Within GLLB-SC, rock-salt KCl (using the TlCl cell parameters) is found to have a calculated band gap Eg of 9.86 eV. When unstrained KCl (Fm-3m) is measured, the band gap is 8.7 eV.